[PET-MAD-S 1.6 (machine-learned potential)] orthorhombic Nb3CN2 (space group Immm, orthorhombic): frequency of the lowest Γ-point optical mode (negative values denote imaginary frequencies) = -64.87 cm-1
[MACE-MPA-0+D3(BJ) (machine-learned potential)] trigonal MgCdZnO3 (space group P3m1, trigonal): frequency of the lowest Γ-point optical mode (negative values denote imaginary frequencies) = 50.02 cm-1
[MACE-MPA-0 (machine-learned potential)] orthorhombic TiPdSi2 (space group Pmc21, orthorhombic): frequency of the lowest Γ-point optical mode (negative values denote imaginary frequencies) = 47.81 cm-1
[SevenNet-0 (machine-learned potential)] monoclinic Co2AsSb (space group Cm, monoclinic): frequency of the lowest Γ-point optical mode (negative values denote imaginary frequencies) = 35.54 cm-1